First-principles data

Formula, Symmetry, Case, Theory, Bader charge of the Be atom (defect charge -1) [e]
ordered Ga0.875Al0.125As, F-43m, "point defect Be_{Al}, atomically ordered alloy", r²SCAN, 1.58